{"formula": "Sc₂Ni₂Te₅", "sg": "R3̄m", "xc": "r2SCAN+rVV10", "magnetic moment [μB/atom]": 0.00}
{"formula": "ScMgCl₄", "sg": "P3̄m1", "case": "element: Sc", "xc": "r2SCAN+U+V (U and V by linear response)", "maximum local magnetic moment (r2SCAN+U+V) [μ_B]": 0.67}
{"formula": "K₃MnGa₂O₁₀H₄", "sg": "P1", "xc": "HSE", "calculated bandgap energy [eV]": 1.97}
{"formula": "ReIr7", "sg": "P4/mmm", "xc": "r²SCAN", "magnetic moment [μB/atom]": 0.00}
{"formula": "Na₃BI₆", "sg": "C2/m", "xc": "r²SCAN", "calculated bandgap energy [eV]": 2.56}
{"formula": "GeV₂S₅", "sg": "P4̄m2", "xc": "r2SCAN+rVV10", "maximum on-site magnetic moment [μ_B]": 1.45, "volume magnetization μ0M [T]": 0.00, "energy advantage of parallel spin alignment over the best alternative arrangement [meV per magnetic atom]": -19}
{"formula": "Ga₂BeGeN₄", "sg": "C222₁", "xc": "r²SCAN", "ΔHf [eV atom⁻¹]": -0.64}
{"formula": "HfZn₂O₄", "sg": "Fd3̄m", "xc": "r²SCAN", "calculated bandgap energy [eV]": 3.29}
{"formula": "MoScMnO₄", "sg": "Imma", "xc": "r2SCAN+U", "magnetization allowing for noncollinear spins [T]": 0.00, "net moment per magnetic atom from an unconstrained noncollinear calculation [μ_B]": 0.00}
{"formula": "LiGaP4O12", "sg": "Pbcn", "xc": "r2SCAN+rVV10", "G [GPa]": 32, "Young's modulus [GPa]": 77}
{"formula": "Th3IrH4O4", "sg": "Amm2", "case": "(211) surface", "xc": "r2SCAN+rVV10", "surface energy [J/m2]": 1.19}
{"formula": "AlGe₃N₅", "sg": "Cmc2₁", "xc": "r²SCAN", "mean atomic volume [Å³ per atom]": 12.0}
{"formula": "Bi₄Sn₂GaAg", "sg": "P3m1", "xc": "r2SCAN+rVV10", "magnetic moment [μB/atom]": 0.00}
{"formula": "perovskite SrHfS3", "sg": "Pnma", "xc": "r2SCANh", "calculated bandgap energy [eV]": 1.56}
{"formula": "Pt₄Ge₅", "sg": "Pmn2₁", "xc": "r²SCAN", "mass density [g cm⁻³]": 12.30, "E_compound − E_competing phases [meV/atom]": 4, "atomization energy per atom [eV atom⁻¹]": 5.11, "N(EF) [per eV per atom]": 0.22}
{"formula": "CuMoCa₂", "sg": "Pmma", "xc": "r²SCAN", "maximum on-site magnetic moment [μ_B]": 1.04, "volume magnetization μ0M [T]": 0.00, "absolute DOS spin polarization at EF [%]": 0.00, "energy advantage of parallel spin alignment over the best alternative arrangement [meV per magnetic atom]": -30}
{"formula": "NbZrSe", "sg": "P4/nmm", "xc": "r²SCAN", "mean atomic volume [Å³ per atom]": 20.8}
{"formula": "Cu₂NiSnS₄ (CNTS)", "sg": "Fmm2", "xc": "r²SCAN", "mean atomic volume [Å³ per atom]": 19.2}
{"formula": "MnCoSe₃", "sg": "Pmn2₁", "xc": "a learned potential, on a structure that the potential relaxed and DFT didn't", "MLIP-relaxed volume (no DFT relaxation) [Å³ per atom]": 18.25, "energy of formation ΔEf from a machine-learned interatomic potential at the geometry optimized with that potential rather than DFT [eV atom⁻¹]": -0.568, "ML-potential decomposition energy (negative if stable, structure relaxed by the potential and not by DFT) [meV/atom]": 59}
{"formula": "alpha-titanium sesquioxide", "xc": "HSE06, on r2SCAN's cells", "HSE06 bandgap deformation potential dE_g/dlnV [eV]": 1.73, "rate of change of the HSE06 band gap with pressure [meV per GPa]": -7.5}
{"formula": "AlAuScLi", "sg": "F4̄3m", "xc": "r²SCAN", "mean atomic volume [Å³ per atom]": 16.4}
{"formula": "MnFeIn2O6", "sg": "P21/c", "xc": "r²SCAN", "altermagnetic (AM) stabilisation energy ΔE = min(E_non-AM) − min(EAM) [meV per magnetic atom]": -16.9}
{"formula": "ZrNiN₂", "sg": "P3m1", "xc": "r²SCAN", "ΔHf [eV atom⁻¹]": -0.88}
{"formula": "MnFeO₃H", "sg": "Pnnm", "xc": "r2SCAN+U+rVV10", "ΔHf [eV atom⁻¹]": -1.63}